DFT results

- Be₂GeSiN₄ [Pmn2₁], temperature: 300: r²SCAN largest principal value of the r2SCAN BTE lattice thermal conductivity tensor at 300 K 91.41 W m⁻¹ K⁻¹, lattice contribution to the thermal conductivity at 300 K (directional average, single isotope per element, r2SCAN + BTE) 93.80 W m⁻¹ K⁻¹, relative weight of four-phonon processes in the scattering of heat-conducting phonons at 300 K (r2SCAN Boltzmann transport) 1.2 %, cutoff MFP giving half of the total lattice thermal conductivity at 300 K by the BTE with the r2SCAN meta-GGA 265.6 nm, κ_lat along the a axis at 300 K from the phonon Boltzmann equation in r2SCAN 91.41 W m⁻¹ K⁻¹, κ_lat,b (300 K, BTE, r2SCAN) 68.15 W m⁻¹ K⁻¹
- HfO₂ [Pbcn]: DD-r2SCANH with spin-orbit coupling excess of the smallest direct bandgap over the fundamental bandgap at the DD-r2SCANH level 0.04 eV
- CuGaS2 [Pna21]: r²SCAN total magnetic moment per atom 0.00 μB per atom
- Cu₂Si₂As₃P [Cmm2]: r²SCAN degree of current spin polarization (negative when minority-spin dominated) 0.00 %, min. plasma freq. over all directions 2.40 eV, ħω_p (largest principal component) 4.33 eV, ρλ product 21.5 10⁻¹⁶ Ω m², ρλ along the best axis 16.6 10⁻¹⁶ Ω m², ρ × λ (worst-case axis) 40.2 10⁻¹⁶ Ω m²
- Cu₁₁Zn₄GeSe₁₆ [R3m], (011̄2) face: r²SCAN surface energy per unit area 0.44 J/m^2
- GeTeO₄ [P2₁/m]: r2SCAN+rVV10 V/N 14.2 Å3/atom
- Ti₂O₃F₂ [C2]: r²SCAN theoretical bandgap 3.01 eV
- ZrSn₂O₆ [Pmn2₁]: r²SCAN high-frequency dielectric constant ε_∞ (r2SCAN) 4.28